Simulation summary

HSE gives the Zn–B complex (Zn_Si–B_Si) in diamond cubic Si (charge 0, spin 1/2, about Cs symmetry, nucleus: Si with 4 Si at 2.36 to 2.37 Å, 3.81 Å from the atom with the most spin, mean of 2 alike, the higher in isotropic coupling's size of 2 such) (remark: the ground state is unsure; probably depends on the cell's size; the isotropic part lacks core polarization) an isotropic part of the ²⁹Si hyperfine tensor of -9.36 MHz and a ²⁹Si anisotropic hyperfine parameter b (with A∥ = a + 2b) of -4.53 MHz. PBEsol on HSE06 geometries gives F on O's site next to a vacancy of Si in alpha-quartz SiO2 (P3221) (charge 0, spin 1/2, about C1 symmetry, nucleus: Si with 4 O at 1.61 to 1.65 Å, 1.65 Å from the atom with the most spin) (remark: the isotropic part lacks core polarization) an isotropic part of the ²⁹Si hyperfine tensor of 42.2 MHz and a ²⁹Si anisotropic hyperfine parameter b (with A∥ = a + 2b) of -1.18 MHz. HSE gives the vacancy–As complex (V_Si–As_Si) in 4H-SiC (4H polytype, charge -1, spin 1, on the quasi-cubic site of Si and the quasi-cubic site of Si, about C1 symmetry, nucleus: Si with 4 C at 1.84 to 1.90 Å, 1.84 Å from the atom with the most spin) (remark: the isotropic part lacks core polarization) an isotropic part of the ²⁹Si hyperfine tensor of 14.8 MHz and a ²⁹Si anisotropic hyperfine parameter b (with A∥ = a + 2b) of -0.68 MHz. DD-PBE0 on HSE06 geometries predicts that the vacancy–C complex (V_O–C_N) in Si2N2O (Cmc21) (charge +2, spin 1/2, about C1 symmetry, nucleus: Si with 1 O at 1.62 Å and 3 N at 1.71 to 1.74 Å, 4.46 Å from the atom with the most spin) (remark: the isotropic part lacks core polarization) has an isotropic part of the ²⁹Si hyperfine tensor of -5.34 MHz and a ²⁹Si anisotropic hyperfine parameter b (with A∥ = a + 2b) of -0.75 MHz. HSE gives C on N's site next to P on Si's site in β-Si3N4 (P63/m) (charge +1, spin 1/2, on the N site with 3 Si at a mean 1.73 Å, about Cs symmetry, nucleus: Si with 4 N at 1.72 to 1.78 Å, 4.28 Å from the atom with the most spin, mean of 2 alike) (remark: the isotropic part lacks core polarization) an isotropic part of the ²⁹Si hyperfine tensor of -1.87 MHz and a ²⁹Si anisotropic hyperfine parameter b (with A∥ = a + 2b) of -0.48 MHz. r2SCAN on HSE06 geometries predicts that Si on Ga's site next to a vacancy of Zn in InGaZnO4 (P2/m) (Ga and Zn ordered in rows, charge 0, spin 1/2, about C1 symmetry, nucleus: Si with 4 O at 1.62 to 1.68 Å, part of the defect, 5.26 Å from the atom with the most spin) (remark: this charge is never the stable one; the isotropic part lacks core polarization) has an isotropic part of the ²⁹Si hyperfine tensor of 0.03 MHz and a ²⁹Si anisotropic hyperfine parameter b (with A∥ = a + 2b) of -0.11 MHz.